Compound; Symmetry; System; Functional; Remark; Result
gaseous zirconium tetrabromide (ZrBr4); -; Zr atom (bonded to 4 Br), isolated, in vacuum; all-electron r2SCAN ΔSCF on r2SCAN+rVV10 geometries; "its lab check passed, but lacked some of these elements; less sure for a transition metal in a compound"; E_B(Zr 3d5/2) − E_B(Zr 3d5/2 of Zr bonded to 4 Cl in gas-phase ZrCl₄) -0.54 eV
amorphous ternary oxide containing indium and gallium in a mole ratio of 3 to 1; -; "In atom (bonded to 5 O; 2.69 Å from the defect) at interstitial H (charge +1; as a hydroxyl; nearest metals Ga at 2.4 Å, In at 2.6 Å, In at 2.7 Å, In at 3.4 Å and In at 3.6 Å)"; HSE06 on r2SCAN geometries; "such values missed their lab check, which had only other elements; a learned potential made the glass; the sign means little, as η is near 1"; ¹¹⁵In nuclear quadrupole coupling constant (C_Q) 180 MHz
AlI₃* → AlI₂* + I* on Al/Sc-terminated Al₃Sc(111) with 4.3 preadsorbed N(CH₃)₂ per nm²; -; 1.16 nm² surface supercell; rev-vdW-DF2; "this method missed its lab check on clean surfaces' barriers; an adsorbed state may be short-lived; the layer rearranges into a higher form than its reference, and a lower one may exist"; barrier height from the adsorbed reactant to the transition state 0.72 eV
one adsorbed Sb atom on an Pd(111) substrate; -; -; RPBE; "not checked against measurements; the slab's magnetism may be an artefact"; adsorption energy relative to the free atom (negative = bound) -3.922 eV
W2C; P-31m; dissolved Ga, rich limits set by the pure elements or spontaneous vacancies, ignoring other compounds; optB86b-vdW on r2SCAN geometries; not checked against measurements; "Q_int (equilibrium, W-rich, from the most stable site) 4.06 eV; Q_int (equilibrium, C-rich, from the most stable site) 4.14 eV"
the reaction Ni(CH2CHCH2)(Cp)* → Ni(CH2CHCH2)* + (Cp)* on Ni/Si-terminated NiSi(111) precovered with 5.2 Cl per nm²; -; 1.16 nm² cell; optB88-vdW//rev-vdW-DF2; "the same calculation in rev-vdW-DF2 missed its lab check on clean surfaces' barriers; the saddle has no imaginary mode on a rigid slab; the layer rearranges into a higher form than its reference, and a lower one may exist; the search may have missed a lower arrangement of the layer; DFT didn't follow the whole path"; "barrier height from the adsorbed reactant to the transition state 0.76 eV; transition-state energy relative to the gas-phase reactant -0.11 eV"
Pt(MeCp)Me3 adsorbed on GaN(0001), with NH2 on three in four of the top Ga atoms and NH3 on the rest; -; molecular adsorbate, areal density 0.95 nm⁻²; r2SCAN+rVV10; the slab has an unscreened polarization field; "surface preparation energy (distortion to the adsorption geometry) 0.01 eV; molecular deformation energy on adsorption 0.02 eV; adsorbate-surface interaction energy E_int at the adsorbed geometry -0.64 eV; non-local dispersion part of the adsorption energy -0.44 eV"
Si₂Ge≡Si• centre near the interface of SiO₂ on Si₀.₅Ge₀.₅(001) pseudomorphically strained to Si; -; 0.8 Å into the Si0.5Ge0.5 from interface 2, total charge 0, reaction: Si• + HCl → Si-Cl + H; r2SCAN+rVV10; "one path at one site in one model; the released atom ends up bonded, not free; not checked against measurements"; "energy change from the isolated neutral dangling bond and gaseous HCl to the initial state 0.87 eV; FS energy referenced to the separated reactants, neutral dangling bond and gas-phase HCl -0.11 eV"
4H-SiC; -; N–Be complex (NC–BeSi), 4H polytype, charge 0, spin 1/2, on the hexagonal site of C and the hexagonal site of Si, about Cs symmetry, nucleus: Si with 4 C at 1.86 to 1.91 Å, 1.86 Å from the atom with the most spin, mean of 2 alike; PBEsol on HSE06 geometries; -; local spin population from Voronoi analysis 0.010 electrons
gaseous LaH(OMe)2; -; name: hydridodimethoxolanthanum; binary-encounter-Bethe (BEB) theory on G0W0 levels//ωB97X-D3(BJ); not checked against measurements; "total ionization cross section at an incident electron energy of 10 eV 0.541 Å²; total ionization cross section at an incident electron energy of 12 eV 1.88 Å²; total ionization cross section at an incident electron energy of 15 eV 3.78 Å²; total ionization cross section at an incident electron energy of 20 eV 7.33 Å²; total ionization cross section at an incident electron energy of 30 eV 12.0 Å²; total ionization cross section at an incident electron energy of 50 eV 16.0 Å²"
amorphous-phase Y₂O₃; -; reaction Y-O + H2 → Y-H + H-O of one molecule with one Y-O bond, single 2.29 Å bond picked for low TS energy, attacked Y 6-fold coordinated by O, leaving O 3-fold coordinated by Y with its other bonds at 104° and 151° to this one; PBE0-D3(BJ) on r2SCAN+rVV10 geometries; "not checked against measurements; a learned potential made the glass; the search is unsure in glasses with a metal"; energy of the pre-reaction complex relative to the gas-phase molecule and the bare glass 0.14 eV
ZnO; -; Rh substitutional on Zn (RhZn), q = +1, S = 1, approx. C3v; HSE06; -; "total spin population on the O atoms 0.51 electrons; total spin population on the Rh atoms 1.45 electrons; total spin population on the Zn atoms 0.04 electrons"
Ni₃Si; Pm-3m; Ag at an interstitial site (Agᵢ); r2SCAN; "not checked against measurements; it pushes an atom of Ni off its site"; dissolution energy of Ag, referenced to bulk Ag 5.29 eV
substrate-free ZrO₂ film 6 cation layers thick, cut parallel to the (-111) plane of the monoclinic P21/c crystal; -; 1 substitutional Ca (Zr site, second cation layer) and 1 V_O per 44 Å² supercell, clean slab; r2SCAN on r2SCAN+rVV10 geometries; "the same calculation in r2SCAN+rVV10 missed its lab check; includes a move of the O vacancy to the surface"; E_seg(Ca) vs. slab center, negative means segregation is favored -0.935 eV per Ca
the reaction Ru(Me-amd)2(CO)2* → Ru(Me-amd)2(CO)* + CO* on Ru(0001) precovered with 15.7 Zn per nm²; -; 1.59 nm² cell, Me-amd: N,N'-dimethylacetamidinate; rev-vdW-DF2; "this method missed its lab check on clean surfaces' barriers; the clean surface was searched harder than the layer; it binds differently on the clean surface"; ΔE_a,app (covered − clean), with gas-phase reference states 5.06 eV
uncovered, distorted (100) face of TaN in its cubic phase; -; "surface Ta atom (bonded to H and 4 N, and to Si of the adsorbate; 0.5 Å below the adsorbate-free surface's top heavy atom; one of 2 alike) beside reacted SiH3 (split into SiH (on N and Ta) and 2 × H (on Ta)), adsorbed at an areal density of 0.65/nm²"; RPBE ΔSCF on r2SCAN+rVV10 geometries; "its lab check passed, but had no case like this; the thin slab distorts; the surface is metastable, as it has a lower form; the slab is probably too thin, so it may be 0.4 eV off; other products may be lower"; Ta 4f7/2 CLS relative to the substrate component -0.95 eV
c-In₂O₃; -; F–Zr complex (Fᵢ–Zr_In), charge +1, spin 1/2, on the In site with 6 O at a mean 2.19 Å, about C1 symmetry, nucleus: In with 6 O at 2.11 to 2.24 Å, 4.62 Å from the atom with the most spin; PBEsol on HSE06 geometries; "a lower, rearranged state exists; the isotropic part lacks core polarization"; "A_iso(¹¹⁵In) -46.1 MHz; ¹¹⁵In dipolar hyperfine coupling T (A∥ = A_iso + 2T) 2.48 MHz"
pyridine adsorbed on Pt(111), with a quarter layer of O in fcc hollows (2×2); -; molecular adsorbate, areal density 0.94 nm⁻²; r2SCAN+rVV10; at best metastable, as a reacted form is lower in r2SCAN+rVV10; "min. d(N–Pt), adsorbate N to surface Pt 2.12 Å; largest Δr(C–N) upon adsorption 0.012 Å"
Nb(110) clean surface; -; reaction N2H4 → NHNH2* + H* (dissociative adsorption), surface cell area 1.23 nm²; rev-vdW-DF2//r2SCAN+rVV10; r2SCAN+rVV10 missed its lab check on barriers; "barrier height referenced to the adsorbed state 0.40 eV; energy of the transition state above the separated reactants -1.14 eV; backward reaction barrier 1.59 eV"
amorphous In-Ga-Zn oxide (In:Ga:Zn = 2:1:1); -; "Ga atom (with a share of the trapped electrons; neighbours O at 1.88, 1.92 and 1.99 Å; nearest metal Zn at 2.55 Å; 1.58 Å from the defect) at an O vacancy with one H 3.1 Å away (charge -1; as H on metal; the missing O was bonded to 1 Ga and 2 Zn; the metals nearest to the vacant site are Zn at 1.6 Å, Ga at 1.6 Å, Zn at 2.2 Å, Zn at 2.6 Å and In at 3.3 Å)"; r2SCAN; "a learned potential made the glass; the structure isn't a minimum in HSE06; it may ionize in a larger cell; metals trap two of the electrons, and in HSE06 such forms are almost never as stable as charge +1"; increase in s-electron count within the atomic sphere relative to the same atom without the defect 0.13
α-cristobalite SiO2(101) with 4.9 Si-H per nm²; -; "C atom (in C5H9O2; bonded to H and 2 C) of reacted acetylacetone (enol) (turned into C5H9O2 (with H from the slab, on Si)), coverage 0.61 per nm²"; HSE06 ΔSCF on r2SCAN+rVV10 geometries; "not checked against measurements; other products may be lower"; chemical shift ΔE_b of the C 1s photoelectron line, taking C attached to H and 2 other C in gaseous acetylacetone as zero -0.94 eV
Si₃H₈* → SiH₃SiHSiH₃* + H* on Co/Si-terminated CoSi(100) with 4.3 preadsorbed PF₃ per nm²; -; 1.17 nm² surface supercell; RPBE//rev-vdW-DF2; "the clean surface's value is doubtful; further bonds break past the saddle"; ΔE_a,app (covered − clean), with gas-phase reference states 3.76 eV
reaction TiCpCl* → Ti(Cp)* + Cl* on Si/Ti-terminated Ti5Si3(0001); -; -; harmonic transition-state theory on r2SCAN+rVV10//rev-vdW-DF2; "the same calculation in rev-vdW-DF2 missed its lab check on barriers; run without spin, with rev-vdW-DF2's change with spin added; the program warned about an electronic state"; "log10 k_fwd (s⁻¹) at 200 °C 7.1; log10 k_fwd (s⁻¹) at 300 °C 8.2; log10 k_fwd (s⁻¹) at 400 °C 9.0; log10 of the reverse rate coefficient in s⁻¹ per surface site at 300 °C, for unit coverages of the reacting species 2.7"
amorphous InGaZnO_x (In/Ga/Zn molar ratio 2/3/1); -; "O atom (bonded to 2 Ga and 1 Zn; 3.09 Å from the defect) at an O vacancy (charge 0; the missing O was bonded to 2 In, 1 Ga and 1 Zn; nearest metals Zn at 1.6 Å, Ga at 1.7 Å, In at 2.4 Å, In at 2.6 Å and In at 3.5 Å)"; r2SCAN; "such values missed their lab check; a learned potential made the glass"; "¹⁷O quadrupolar coupling constant C_Q 4.79 MHz; EFG tensor asymmetry 0.22"